Relaxed structures from a DFT study of CH2CHCH2 adsorbed on Si-terminated NiSi2(111) precovered with 15.6 Ni per nm²

They can include metastable forms and reference structures, such as a clean host or a free molecule. Learned potentials proposed many of the starting structures, and made any amorphous part.

A slab (C3H5Ni54Si72), relaxed in rev-vdW-DF2 with the first 54 atoms held:
134
Lattice="11.5344 0 0 -5.7672 9.9891 0 0 0 27.5" pbc="T T F"
Si 0 2.22 6
Si 3.845 2.22 6
Si 7.69 2.22 6
Si -1.922 5.55 6
Si 1.922 5.55 6
Si 5.767 5.55 6
Si -3.845 8.879 6
Si 0 8.879 6
Si 3.845 8.879 6
Ni 1.922 1.11 6.785
Ni 5.767 1.11 6.785
Ni 9.612 1.11 6.785
Ni 0 4.44 6.785
Ni 3.845 4.44 6.785
Ni 7.69 4.44 6.785
Ni -1.922 7.769 6.785
Ni 1.922 7.769 6.785
Ni 5.767 7.769 6.785
Si 0 0 7.57
Si 3.845 0 7.57
Si 7.69 0 7.57
Si -1.922 3.33 7.57
Si 1.922 3.33 7.57
Si 5.767 3.33 7.57
Si -3.845 6.659 7.57
Si 0 6.659 7.57
Si 3.845 6.659 7.57
Si 1.922 1.11 9.139
Si 5.767 1.11 9.139
Si 9.612 1.11 9.139
Si 0 4.44 9.139
Si 3.845 4.44 9.139
Si 7.69 4.44 9.139
Si -1.922 7.769 9.139
Si 1.922 7.769 9.139
Si 5.767 7.769 9.139
Ni 0 0 9.924
Ni 3.845 0 9.924
Ni 7.69 0 9.924
Ni -1.922 3.33 9.924
Ni 1.922 3.33 9.924
Ni 5.767 3.33 9.924
Ni -3.845 6.659 9.924
Ni 0 6.659 9.924
Ni 3.845 6.659 9.924
Si 0 2.22 10.709
Si 3.845 2.22 10.709
Si 7.69 2.22 10.709
Si -1.922 5.55 10.709
Si 1.922 5.55 10.709
Si 5.767 5.55 10.709
Si -3.845 8.879 10.709
Si 0 8.879 10.709
Si 3.845 8.879 10.709
Si -1.908 3.323 12.282
Si 1.934 3.322 12.283
Si 5.775 3.32 12.289
Si -3.832 6.654 12.284
Si 0.013 6.654 12.283
Si 3.854 6.652 12.289
Si -5.753 9.985 12.297
Si -1.912 9.982 12.285
Si 1.933 9.981 12.285
Ni 0.015 2.227 13.048
Ni 3.849 2.21 13.042
Ni 7.705 2.207 13.036
Ni -1.906 5.543 13.036
Ni 1.93 5.535 13.044
Ni 5.778 5.547 13.036
Ni -3.825 8.868 13.044
Ni 0.01 8.877 13.038
Ni 3.853 8.872 13.041
Si 1.926 1.097 13.935
Si 5.771 1.113 13.922
Si 9.636 1.105 13.926
Si 3.859 4.428 13.923
Si 7.696 4.427 13.907
Si -1.902 7.762 13.948
Si 1.924 7.756 13.92
Si 5.782 7.772 13.928
Si 0.01 4.44 13.977
Si 0.022 2.236 15.405
Si 3.817 2.2 15.404
Si 7.72 2.191 15.383
Si -1.943 5.537 15.357
Si 1.958 5.516 15.389
Si 5.782 5.572 15.386
Si -3.814 8.854 15.407
Si 0.011 8.91 15.382
Si 3.84 8.87 15.393
Ni 7.675 4.403 16.144
Ni 1.907 1.07 16.179
Ni 5.771 1.144 16.162
Ni 9.656 1.101 16.168
Ni 3.894 4.416 16.163
Ni 1.911 7.74 16.155
Ni -1.87 7.75 16.212
Ni 5.784 7.788 16.17
Ni 0 4.473 16.257
Ni -1.951 5.533 17.549
Ni 3.822 2.201 17.631
Ni 7.712 2.192 17.602
Ni 0.035 2.261 17.628
Ni 1.965 5.505 17.608
Ni 5.779 5.56 17.605
Ni -3.775 8.844 17.638
Ni 0.01 8.912 17.6
Ni 3.848 8.872 17.611
Si 0.03 6.652 17.811
Si -1.899 3.323 18.121
Si 5.774 3.313 18.078
Si -5.737 9.985 18.069
Si -3.831 6.655 18.203
Si 3.866 6.655 18.213
Si -1.907 9.96 18.247
Si 1.947 9.986 18.244
Si 1.913 3.337 18.316
Ni 1.922 1.091 18.737
Ni 5.778 1.111 18.726
Ni 9.653 1.111 18.717
Ni 3.877 4.426 18.723
Ni 7.694 4.42 18.682
Ni 1.915 7.748 18.668
Ni 5.787 7.781 18.725
Ni -1.803 7.653 18.833
Ni -0.035 4.538 18.885
C -1.122 6.954 20.594
C -0.923 5.51 20.713
H -1.839 4.915 20.82
C 0.298 4.853 20.889
H -0.236 7.547 20.858
H 1.213 5.434 21.033
H -2.02 7.3 21.135
H 0.305 3.838 21.293

A slab (C3H5Ni54Si72), relaxed in rev-vdW-DF2 with the first 54 atoms held:
134
Lattice="11.5344 0 0 -5.7672 9.9891 0 0 0 27.5" pbc="T T F"
Si 0 2.22 6
Si 3.845 2.22 6
Si 7.69 2.22 6
Si -1.922 5.55 6
Si 1.922 5.55 6
Si 5.767 5.55 6
Si -3.845 8.879 6
Si 0 8.879 6
Si 3.845 8.879 6
Ni 1.922 1.11 6.785
Ni 5.767 1.11 6.785
Ni 9.612 1.11 6.785
Ni 0 4.44 6.785
Ni 3.845 4.44 6.785
Ni 7.69 4.44 6.785
Ni -1.922 7.769 6.785
Ni 1.922 7.769 6.785
Ni 5.767 7.769 6.785
Si 0 0 7.57
Si 3.845 0 7.57
Si 7.69 0 7.57
Si -1.922 3.33 7.57
Si 1.922 3.33 7.57
Si 5.767 3.33 7.57
Si -3.845 6.659 7.57
Si 0 6.659 7.57
Si 3.845 6.659 7.57
Si 1.922 1.11 9.139
Si 5.767 1.11 9.139
Si 9.612 1.11 9.139
Si 0 4.44 9.139
Si 3.845 4.44 9.139
Si 7.69 4.44 9.139
Si -1.922 7.769 9.139
Si 1.922 7.769 9.139
Si 5.767 7.769 9.139
Ni 0 0 9.924
Ni 3.845 0 9.924
Ni 7.69 0 9.924
Ni -1.922 3.33 9.924
Ni 1.922 3.33 9.924
Ni 5.767 3.33 9.924
Ni -3.845 6.659 9.924
Ni 0 6.659 9.924
Ni 3.845 6.659 9.924
Si 0 2.22 10.709
Si 3.845 2.22 10.709
Si 7.69 2.22 10.709
Si -1.922 5.55 10.709
Si 1.922 5.55 10.709
Si 5.767 5.55 10.709
Si -3.845 8.879 10.709
Si 0 8.879 10.709
Si 3.845 8.879 10.709
Si -1.913 3.325 12.282
Si 1.933 3.325 12.286
Si 5.782 3.322 12.288
Si -3.833 6.653 12.287
Si 0.014 6.653 12.283
Si 3.854 6.657 12.296
Si -5.758 9.984 12.281
Si -1.906 9.98 12.289
Si 1.935 9.982 12.283
Ni 0.005 2.213 13.04
Ni 3.859 2.217 13.036
Ni 7.704 2.208 13.043
Ni -1.907 5.549 13.036
Ni 1.926 5.54 13.045
Ni 5.782 5.542 13.041
Ni -3.839 8.871 13.036
Ni 0.019 8.866 13.04
Ni 3.857 8.889 13.049
Si 1.94 1.101 13.91
Si 5.775 1.094 13.919
Si 0.004 4.433 13.947
Si 3.852 4.441 13.927
Si 7.711 4.43 13.917
Si -1.911 7.774 13.922
Si 1.945 7.76 13.934
Si 5.768 7.763 13.927
Si 9.619 1.112 13.98
Si 0.042 2.201 15.362
Si 3.863 2.243 15.387
Si 7.669 2.198 15.385
Si 1.914 5.535 15.405
Si 5.792 5.529 15.393
Si -1.902 5.58 15.38
Si 0.042 8.849 15.399
Si -3.857 8.861 15.386
Si 3.859 8.899 15.406
Ni 1.978 1.084 16.147
Ni 5.751 1.074 16.159
Ni -0.008 4.412 16.209
Ni 7.741 4.419 16.152
Ni 3.849 4.459 16.17
Ni 1.976 7.744 16.177
Ni 5.759 7.746 16.17
Ni -1.909 7.799 16.161
Ni 9.628 1.144 16.262
Ni 0.052 2.196 17.556
Ni 3.874 2.228 17.608
Ni 7.657 2.184 17.599
Ni 1.878 5.521 17.636
Ni 5.788 5.527 17.61
Ni -1.897 5.575 17.599
Ni -3.854 8.858 17.606
Ni 0.039 8.851 17.624
Ni 3.858 8.922 17.631
Si 9.604 3.316 17.799
Si 3.847 6.654 18.069
Si -1.903 9.969 18.073
Si 0.002 0.001 18.212
Si 1.942 3.325 18.166
Si -3.837 6.651 18.198
Si 7.723 0.003 18.25
Si 5.775 3.324 18.265
Si 0.01 6.628 18.262
Ni 1.95 1.096 18.682
Ni 5.768 1.086 18.727
Ni 7.73 4.418 18.673
Ni 3.846 4.453 18.726
Ni -1.913 7.766 18.723
Ni 1.949 7.752 18.724
Ni 5.761 7.754 18.719
Ni -0.078 4.303 18.828
Ni 9.647 1.198 18.89
C -0.484 3.421 20.59
C 9.891 2.53 20.676
H 8.911 3.026 20.723
C 9.922 1.154 20.924
H 0.45 2.945 20.915
H -0.658 4.382 21.103
H 10.872 0.669 21.166
H 9.023 0.654 21.289

A slab (C3H5Ni54Si72), relaxed in rev-vdW-DF2 with the first 54 atoms held:
134
Lattice="11.5344 0 0 -5.7672 9.9891 0 0 0 27.5" pbc="T T F"
Si 0 2.22 6
Si 3.845 2.22 6
Si 7.69 2.22 6
Si -1.922 5.55 6
Si 1.922 5.55 6
Si 5.767 5.55 6
Si -3.845 8.879 6
Si 0 8.879 6
Si 3.845 8.879 6
Ni 1.922 1.11 6.785
Ni 5.767 1.11 6.785
Ni 9.612 1.11 6.785
Ni 0 4.44 6.785
Ni 3.845 4.44 6.785
Ni 7.69 4.44 6.785
Ni -1.922 7.769 6.785
Ni 1.922 7.769 6.785
Ni 5.767 7.769 6.785
Si 0 0 7.57
Si 3.845 0 7.57
Si 7.69 0 7.57
Si -1.922 3.33 7.57
Si 1.922 3.33 7.57
Si 5.767 3.33 7.57
Si -3.845 6.659 7.57
Si 0 6.659 7.57
Si 3.845 6.659 7.57
Si 1.922 1.11 9.139
Si 5.767 1.11 9.139
Si 9.612 1.11 9.139
Si 0 4.44 9.139
Si 3.845 4.44 9.139
Si 7.69 4.44 9.139
Si -1.922 7.769 9.139
Si 1.922 7.769 9.139
Si 5.767 7.769 9.139
Ni 0 0 9.924
Ni 3.845 0 9.924
Ni 7.69 0 9.924
Ni -1.922 3.33 9.924
Ni 1.922 3.33 9.924
Ni 5.767 3.33 9.924
Ni -3.845 6.659 9.924
Ni 0 6.659 9.924
Ni 3.845 6.659 9.924
Si 0 2.22 10.709
Si 3.845 2.22 10.709
Si 7.69 2.22 10.709
Si -1.922 5.55 10.709
Si 1.922 5.55 10.709
Si 5.767 5.55 10.709
Si -3.845 8.879 10.709
Si 0 8.879 10.709
Si 3.845 8.879 10.709
Si -1.91 3.318 12.297
Si 1.932 3.32 12.282
Si 5.78 3.321 12.285
Si -3.832 6.655 12.289
Si 0.011 6.653 12.285
Si 3.857 6.656 12.289
Si -5.755 9.981 12.283
Si -1.911 9.981 12.283
Si 1.936 9.983 12.285
Ni 0.022 2.202 13.048
Ni 3.852 2.21 13.036
Ni 7.692 2.207 13.045
Ni -1.909 5.546 13.042
Ni 1.928 5.541 13.035
Ni 5.785 5.542 13.037
Ni -3.837 8.879 13.045
Ni 0.016 8.872 13.037
Ni 3.858 8.879 13.041
Si 5.772 1.096 13.948
Si 9.62 1.112 13.934
Si 0.007 4.42 13.925
Si 3.855 4.441 13.907
Si 7.708 4.424 13.928
Si -1.913 7.774 13.92
Si 1.944 7.763 13.922
Si 5.77 7.762 13.923
Si 1.938 1.099 13.976
Si 0.025 2.19 15.405
Si 3.865 2.241 15.357
Si 7.677 2.204 15.408
Si 1.911 5.534 15.382
Si 5.808 5.526 15.386
Si -1.906 5.557 15.394
Si -3.87 8.861 15.39
Si 0.046 8.855 15.381
Si 3.861 8.911 15.404
Ni 3.859 4.469 16.144
Ni 5.757 1.075 16.211
Ni 9.615 1.139 16.179
Ni 0.003 4.405 16.167
Ni 7.73 4.412 16.171
Ni 1.979 7.744 16.162
Ni 5.748 7.737 16.163
Ni -1.908 7.793 16.155
Ni 1.981 1.087 16.256
Ni 3.866 2.25 17.547
Ni 0.039 2.169 17.627
Ni 7.647 2.171 17.639
Ni -1.908 5.548 17.612
Ni 1.911 5.537 17.601
Ni 5.794 5.536 17.605
Ni -3.882 8.855 17.608
Ni 0.047 8.855 17.6
Ni 3.861 8.907 17.631
Si -1.921 9.964 17.804
Si 1.929 3.309 18.122
Si 9.617 3.304 18.078
Si 3.851 6.659 18.073
Si 5.781 3.319 18.188
Si -3.833 6.64 18.231
Si 0.012 6.637 18.234
Si 0.036 0.002 18.31
Si 1.914 9.986 18.257
Ni 9.619 1.117 18.737
Ni 0.002 4.402 18.717
Ni 3.849 4.442 18.682
Ni 7.71 4.413 18.723
Ni 5.76 7.747 18.725
Ni -1.912 7.783 18.667
Ni 1.941 7.755 18.724
Ni 5.626 1.063 18.83
Ni 2.046 1.086 18.882
C 4.676 0.798 20.584
C 3.328 1.352 20.704
H 3.275 2.442 20.818
H -1.024 9.722 20.845
C 2.147 0.624 20.882
H -3.577 9.53 21.021
H 5.427 1.396 21.129
H 1.267 1.127 21.291

A slab (C3H5Ni54Si72), relaxed in rev-vdW-DF2 with the first 54 atoms held:
134
Lattice="11.5344 0 0 -5.7672 9.9891 0 0 0 27.5" pbc="T T F"
Si 0 2.22 6
Si 3.845 2.22 6
Si 7.69 2.22 6
Si -1.922 5.55 6
Si 1.922 5.55 6
Si 5.767 5.55 6
Si -3.845 8.879 6
Si 0 8.879 6
Si 3.845 8.879 6
Ni 1.922 1.11 6.785
Ni 5.767 1.11 6.785
Ni 9.612 1.11 6.785
Ni 0 4.44 6.785
Ni 3.845 4.44 6.785
Ni 7.69 4.44 6.785
Ni -1.922 7.769 6.785
Ni 1.922 7.769 6.785
Ni 5.767 7.769 6.785
Si 0 0 7.57
Si 3.845 0 7.57
Si 7.69 0 7.57
Si -1.922 3.33 7.57
Si 1.922 3.33 7.57
Si 5.767 3.33 7.57
Si -3.845 6.659 7.57
Si 0 6.659 7.57
Si 3.845 6.659 7.57
Si 1.922 1.11 9.139
Si 5.767 1.11 9.139
Si 9.612 1.11 9.139
Si 0 4.44 9.139
Si 3.845 4.44 9.139
Si 7.69 4.44 9.139
Si -1.922 7.769 9.139
Si 1.922 7.769 9.139
Si 5.767 7.769 9.139
Ni 0 0 9.924
Ni 3.845 0 9.924
Ni 7.69 0 9.924
Ni -1.922 3.33 9.924
Ni 1.922 3.33 9.924
Ni 5.767 3.33 9.924
Ni -3.845 6.659 9.924
Ni 0 6.659 9.924
Ni 3.845 6.659 9.924
Si 0 2.22 10.709
Si 3.845 2.22 10.709
Si 7.69 2.22 10.709
Si -1.922 5.55 10.709
Si 1.922 5.55 10.709
Si 5.767 5.55 10.709
Si -3.845 8.879 10.709
Si 0 8.879 10.709
Si 3.845 8.879 10.709
Si -1.907 3.325 12.281
Si 1.934 3.322 12.283
Si 5.777 3.32 12.289
Si -3.83 6.654 12.286
Si 0.014 6.654 12.282
Si 3.856 6.652 12.288
Si -5.752 9.987 12.296
Si -1.911 9.982 12.283
Si 1.935 9.982 12.287
Ni 0.013 2.229 13.049
Ni 3.851 2.208 13.04
Ni 7.708 2.21 13.036
Ni -1.903 5.543 13.04
Ni 1.932 5.536 13.043
Ni 5.778 5.547 13.036
Ni -3.824 8.87 13.044
Ni 0.01 8.877 13.036
Ni 3.855 8.872 13.041
Si 1.923 1.101 13.934
Si 5.777 1.113 13.922
Si 9.635 1.103 13.928
Si 3.861 4.425 13.92
Si 7.696 4.43 13.908
Si -1.902 7.763 13.948
Si 1.925 7.759 13.917
Si 5.785 7.771 13.927
Si 0.015 4.441 13.98
Si 0.012 2.237 15.407
Si 3.829 2.193 15.4
Si 7.727 2.198 15.386
Si -1.94 5.533 15.362
Si 1.965 5.526 15.384
Si 5.776 5.571 15.387
Si -3.813 8.864 15.405
Si 0.007 8.908 15.381
Si 3.846 8.859 15.392
Ni 7.67 4.411 16.146
Ni 1.905 1.084 16.178
Ni 5.785 1.139 16.161
Ni 9.654 1.086 16.17
Ni 3.894 4.407 16.16
Ni -1.88 7.744 16.21
Ni 1.909 7.748 16.152
Ni 5.795 7.787 16.171
Ni 0.015 4.47 16.262
Ni 3.828 2.191 17.625
Ni 7.72 2.197 17.607
Ni 0.015 2.261 17.632
Ni -1.95 5.527 17.556
Ni 1.976 5.511 17.598
Ni 5.767 5.557 17.609
Ni -3.779 8.849 17.635
Ni 0.001 8.905 17.598
Ni 3.848 8.857 17.61
Si 0.034 6.647 17.799
Si 5.774 3.309 18.079
Si -5.744 9.983 18.068
Si -1.897 3.329 18.203
Si -3.836 6.656 18.179
Si 3.863 6.652 18.248
Si 1.941 9.979 18.207
Si 1.915 3.332 18.258
Si -1.906 9.956 18.254
Ni 1.919 1.09 18.727
Ni 5.78 1.105 18.724
Ni 9.642 1.096 18.718
Ni 3.868 4.417 18.727
Ni 7.688 4.424 18.679
Ni 1.906 7.745 18.676
Ni 5.787 7.781 18.726
Ni -1.817 7.635 18.83
Ni -0.015 4.528 18.888
C -1.423 6.752 20.596
C -0.263 5.863 20.68
H 0.717 6.357 20.727
C -0.297 4.485 20.921
H -2.356 6.278 20.926
H -1.249 7.716 21.104
H -1.247 4.002 21.162
H 0.602 3.983 21.288

A slab (C3H5Ni54Si72), relaxed in rev-vdW-DF2 with the first 54 atoms held:
134
Lattice="11.5344 0 0 -5.7672 9.9891 0 0 0 27.5" pbc="T T F"
Si 0 2.22 6
Si 3.845 2.22 6
Si 7.69 2.22 6
Si -1.922 5.55 6
Si 1.922 5.55 6
Si 5.767 5.55 6
Si -3.845 8.879 6
Si 0 8.879 6
Si 3.845 8.879 6
Ni 1.922 1.11 6.785
Ni 5.767 1.11 6.785
Ni 9.612 1.11 6.785
Ni 0 4.44 6.785
Ni 3.845 4.44 6.785
Ni 7.69 4.44 6.785
Ni -1.922 7.769 6.785
Ni 1.922 7.769 6.785
Ni 5.767 7.769 6.785
Si 0 0 7.57
Si 3.845 0 7.57
Si 7.69 0 7.57
Si -1.922 3.33 7.57
Si 1.922 3.33 7.57
Si 5.767 3.33 7.57
Si -3.845 6.659 7.57
Si 0 6.659 7.57
Si 3.845 6.659 7.57
Si 1.922 1.11 9.139
Si 5.767 1.11 9.139
Si 9.612 1.11 9.139
Si 0 4.44 9.139
Si 3.845 4.44 9.139
Si 7.69 4.44 9.139
Si -1.922 7.769 9.139
Si 1.922 7.769 9.139
Si 5.767 7.769 9.139
Ni 0 0 9.924
Ni 3.845 0 9.924
Ni 7.69 0 9.924
Ni -1.922 3.33 9.924
Ni 1.922 3.33 9.924
Ni 5.767 3.33 9.924
Ni -3.845 6.659 9.924
Ni 0 6.659 9.924
Ni 3.845 6.659 9.924
Si 0 2.22 10.709
Si 3.845 2.22 10.709
Si 7.69 2.22 10.709
Si -1.922 5.55 10.709
Si 1.922 5.55 10.709
Si 5.767 5.55 10.709
Si -3.845 8.879 10.709
Si 0 8.879 10.709
Si 3.845 8.879 10.709
Si -1.908 3.324 12.286
Si 1.937 3.325 12.282
Si 5.778 3.323 12.288
Si -3.83 6.657 12.296
Si 0.011 6.652 12.283
Si 3.857 6.653 12.287
Si -5.752 9.984 12.281
Si -1.911 9.982 12.283
Si 1.932 9.979 12.289
Ni 0.019 2.213 13.04
Ni 3.854 2.207 13.043
Ni 7.7 2.217 13.036
Ni -1.902 5.541 13.043
Ni 1.932 5.548 13.036
Ni 5.777 5.542 13.041
Ni -3.833 8.889 13.049
Ni 0.005 8.867 13.04
Ni 3.863 8.87 13.036
Si 5.782 1.095 13.92
Si 9.618 1.1 13.908
Si 0.02 4.434 13.947
Si 3.848 4.429 13.917
Si 7.707 4.442 13.927
Si -1.922 7.76 13.934
Si 1.932 7.773 13.921
Si 5.79 7.763 13.928
Si 1.936 1.111 13.981
Si -0.018 2.204 15.361
Si 3.887 2.197 15.384
Si 7.698 2.241 15.387
Si -1.891 5.535 15.404
Si 5.768 5.529 15.392
Si 1.93 5.579 15.38
Si -3.833 8.897 15.407
Si -0.017 8.854 15.4
Si 3.881 8.858 15.386
Ni 9.593 1.082 16.145
Ni 5.816 1.078 16.16
Ni 0.042 4.416 16.209
Ni 3.831 4.419 16.152
Ni 7.717 4.457 16.171
Ni -1.94 7.744 16.178
Ni 5.809 7.746 16.17
Ni 1.939 7.799 16.161
Ni 1.936 1.141 16.262
Ni -0.029 2.199 17.555
Ni 3.897 2.182 17.598
Ni 7.687 2.228 17.608
Ni -1.858 5.521 17.634
Ni 5.769 5.529 17.61
Ni 1.923 5.576 17.598
Ni -3.831 8.921 17.632
Ni -0.018 8.852 17.624
Ni 3.873 8.858 17.606
Si 1.955 3.318 17.799
Si -3.823 6.654 18.07
Si 1.927 9.969 18.08
Si 0.025 0.001 18.201
Si -1.915 3.327 18.178
Si 5.783 3.323 18.247
Si 3.862 6.65 18.207
Si 3.836 0.003 18.259
Si 0.015 6.628 18.251
Ni 5.788 1.088 18.727
Ni 9.609 1.095 18.678
Ni 3.827 4.416 18.675
Ni 7.708 4.452 18.726
Ni -1.927 7.75 18.727
Ni 1.933 7.765 18.724
Ni 5.795 7.756 18.717
Ni 0.103 4.306 18.828
Ni 1.905 1.2 18.888
C 0.488 3.42 20.593
C 1.649 2.531 20.679
H 2.628 3.026 20.731
C 1.614 1.154 20.92
H -0.445 2.944 20.92
H 0.66 4.382 21.104
H 0.663 0.669 21.157
H 2.511 0.651 21.29
